{"compound": "SrCa4MgO6", "space_group": "C2/m", "method": "LDA", "remark": "doubtful: it includes the strain energy of another functional's geometry", "formation energy [eV per atom]": -3.17}
{"compound": "LiSmS2", "space_group": "Fd-3m", "method": "PBEsol", "formation energy [eV per atom]": -1.69}
{"compound": "InGa7Te3Se5", "space_group": "P3m1", "method": "rev-vdW-DF2", "formation energy [eV per atom]": -0.43}
{"compound": "LuScTe2", "space_group": "P-3m1", "method": "PET-OMat-S (machine-learned potential)", "formation energy [eV per atom]": -1.14}
{"compound": "Fe5Co2", "space_group": "C2/m", "method": "r2SCAN", "remark": "doubtful: it includes the strain energy of another functional's geometry", "formation energy [eV per atom]": -0.10}
{"compound": "CaMn2O8", "space_group": "P-3m1", "method": "rVV10", "formation energy [eV per atom]": -1.75}
{"compound": "LaCoSn", "space_group": "P4/nmm", "method": "MACE-MPA-0 (machine-learned potential)", "formation energy [eV per atom]": -0.47}
{"compound": "AgCuGa2Te3Se", "space_group": "Pc", "method": "PET-MAD-S 1.6+D3(BJ) (machine-learned potential)", "formation energy [eV per atom]": -0.33}
{"compound": "RuRhCo6", "space_group": "Pmm2", "method": "BEEF-vdW", "remark": "doubtful: it includes the strain energy of another functional's geometry", "formation energy [eV per atom]": 0.13}
{"compound": "MnWC2", "space_group": "P6_3/mmc", "method": "HSE06", "remark": "doubtful: it includes the strain energy of another functional's geometry", "formation energy [eV per atom]": 0.51}
{"compound": "LiBa2AuAs2", "space_group": "P-6m2", "method": "PET-OMAD-S (machine-learned potential)", "formation energy [eV per atom]": -0.94}
{"compound": "PbCd2SnTe4", "space_group": "Pmmm", "method": "HSE06", "remark": "doubtful: it includes the strain energy of another functional's geometry", "formation energy [eV per atom]": -0.36}
{"compound": "Ta3Cr5", "space_group": "P4/mmm", "method": "PBEsol", "formation energy [eV per atom]": 0.01}
{"compound": "CaRh3Sn2", "space_group": "P6/mmm", "method": "r²SCAN+SOC", "formation energy [eV per atom]": -0.57}
{"compound": "ordered GaSb0.25As0.75", "space_group": "Cm", "method": "rev-vdW-DF2", "remark": "doubtful: it includes the strain energy of another functional's geometry", "formation energy [eV per atom]": -0.23}
{"compound": "InGaAlP3", "space_group": "I4mm", "method": "PET-MAD-S 1.6 (machine-learned potential)", "formation energy [eV per atom]": -0.20}